r2SCAN predicts that Hf2Te [C2/m] (+3% biaxial strain in the (001) plane) has a V/N of 25 Å³/atom.
PBEsol gives rhombohedral Ca2Co3P [R-3m, No. 166] a ΔH_f of -0.2 eV per atom.